First-principles data

Compound  System  Method  Remark  Result
bare NiSi (010) substrate (Pnma axes, b < a, c)  surface Ni atom (bonded to 4 Si, and to N of the adsorbate; 0.1 Å above the adsorbate-free surface's top heavy atom) beside intact adsorbed N2O, adsorbed at a surface density of 0.89 × 10¹⁴ per cm²  PBEsol ΔSCF on r2SCAN+rVV10 geometries  its lab check passed, but had no case like this; the thin slab distorts; the surface is metastable, as it has a lower form; its calibration, in a metal, may not carry over; at best metastable, as a reacted form is lower; a bond of the surface opens  BE(Ni 2p3/2) relative to the Fermi edge with single-line experimental calibration 852.93 eV
clean NiAl(110) surface  surface Ni atom (bonded to H, 6 Al and 4 Ni, and to B of the adsorbate; 0.1 Å below the adsorbate-free surface's top heavy atom) beside reacted B2H6 (split into B2H5 (on Al and Ni) and H (on Ni)), adsorbed at a surface density of 1.08 × 10¹⁴ per cm²  PBEsol ΔSCF on r2SCAN+rVV10 geometries  its lab check passed, but had no case like this; other products may be lower  BE(Ni 2p3/2) relative to the Fermi edge with single-line experimental calibration 852.90 eV; ΔBE(Ni 2p3/2) vs. the substrate peak 0.03 eV